formula	symmetry	case	method	remark	result
monoclinic CoNi₂Pt₃Al₆	Pm	on the lattice of CoNi2Cu3Al6	PBEsol	-	density of states within about 0.4 eV of the Fermi energy 0.419 states/eV per atom; spin polarization near the Fermi level -3.54 %; largest local spin magnetic moment μ_spin 0.483 μB
cubic NbMo	Pm3̄m	-	AM05	doubtful: it includes the strain energy of another functional's geometry	energy difference ΔE with respect to the Imm2 phase -27.63 meV per atom
monoclinic LaCe₂Sn₃Bi₆	C2/m	-	r2SCAN	-	lattice parameter along the a axis 11.72 angstrom; b 7.097 angstrom; c-axis lattice parameter 8.454 angstrom; mass density 9.604 g/cm³; average nearest-neighbor distance 3.362 angstrom; lattice parameter β (conventional cell) 94.04 degrees
trigonal Pt₃TiTeSe₇	P3m1	at 1 GPa	HSE06	-	calculated band gap 0.00 eV
monoclinic KCN₅O₂	Cc	-	GW (G₀W₀@PBE)	-	calculated minimum direct band gap 6.359 eV
monoclinic Li₃NbO₄	P2/c	-	HSE06	-	me* 1.54 m_0
rhombohedral BeCd₃Te₃S	R3m	-	HSE06	doubtful: it includes the strain energy of another functional's geometry	formation energy from the elements -0.58 eV atom⁻¹
tetragonal Ba₂Cu₃Se₂Te₂	I4/mmm	on the lattice of Ba2Ag3Se2Te2	HSE06	-	density of states within about 0.2 eV of the Fermi energy 0.113 states/eV per atom
tetragonal ZrIr₂Si₃	I4/mmm	-	SevenNet-l3i5 (machine-learned potential)	-	softest optical mode frequency at q = 0 (negative if unstable) -79.89 cm^-1
Ta2Pd4Cu3	C2/m	-	PBEsol	-	density of states within about 0.2 eV of the Fermi energy 0.279 states/eV per atom
trigonal TiSnTaSe₆	P3m1	-	rVV10	-	formation energy from the elements -0.66 eV atom⁻¹
orthorhombic NbV₂Si	Ama2	+0.5% biaxial strain in the (100) plane	r2SCAN+SOC	-	density of states within about 0.2 eV of the Fermi energy 1.308 states/eV per atom; E_strain 1.224 meV per atom; average of the two in-plane principal stresses (tension taken as positive) 1.745 GPa
trigonal Co₃In₂	P3̄m1	-	r2SCAN+SOC	-	density of states within about 0.2 eV of the Fermi energy 0.739 states/eV per atom; largest local spin magnetic moment μ_spin 2.113 μB; magnitude of the largest atomic orbital magnetic moment 0.075 μB
tetragonal Sr₂Pd₃AuBi₄	P4̄m2	-	MS-B86bl	doubtful: it includes the strain energy of another functional's geometry	formation energy from the elements -0.59 eV atom⁻¹
orthorhombic FeMn₆Pd	Pmm2	-	optB88-vdW	-	density of states within about 0.2 eV of the Fermi energy 1.373 states/eV per atom; largest local spin magnetic moment μ_spin 0.000 μB
tetragonal InCuFe₂S₄	I4̄2m	+1.5% biaxial strain in the (001) plane	SevenNet-0 (machine-learned potential)	-	V/N 20.7 Å3/atom